RPBE at r²SCAN's lattice predicts that a Ge substitutional paired with a B substitutional in carbon (C) [Fd-3m] (charge state 0, C_3v symmetry) has an average B–C bond length over 3 bonds to the defect B of 1.535 Å.